Simulation summary

Within r2SCAN, Cd5Mg3O8 (R-3m, no. 166) is found to have a shear modulus of 68 GPa and a Young's modulus of 178 GPa.

Within r2SCAN, TiSc14GdO24 (P1, no. 1) is found to have a shear modulus of 83 GPa and a Young's modulus of 215 GPa.

Within LDA, Pt2Ir2Li (P-3m1, no. 164) is found to have a bulk modulus of 227 GPa.

GaBe2Cu2Ni (I4/mmm, no. 139) was studied in r2SCAN, where its density equals 7.05 g/cm³, its energy above competing phases equals 52 meV/atom, its cohesive energy equals 4.01 eV/atom and its states at Fermi level equals 0.29 per eV per atom.